With ωB97X-D3(BJ), we obtain for gaseous GeF4(NHMe2)⁺ (doublet, in loosely held pieces, cation of: (dimethylamine)tetrafluorogermanium) a shortest Ge–F distance of 1.685 Å and an interatomic distance d(Ge-N) of 4.578 Å.
With ωB97X-D3(BJ), we obtain for gaseous GeF4(SMe2)⁺ (doublet, in loosely held pieces, cation of: (dimethyl sulfide)tetrafluorogermanium) a shortest Ge–F distance of 1.688 Å and an interatomic distance d(Ge-S) of 4.497 Å.